kesterite-type copper zinc silicon selenide / HSE06 / theoretical smallest direct gap: 1.98 eV / theoretical energy gap including spin-orbit interaction: 1.91 eV [measured: Cu2ZnSiSe4 (wurtz-stannite, Pmn21): smallest direct gap = 2.35 eV (300 K), band gap = 2.2 eV (indirect, E parallel to c, extrapolated to 0 K)]
Sc₃SbTe₃ in #214, B in an interstitial position / r²SCAN+rVV10 / Eb of one added B atom: -2.54 eV / effective volume of one added boron atom: 7.4 Å³ / net spin moment change of the simulation cell after inserting one boron atom: 0.00 μB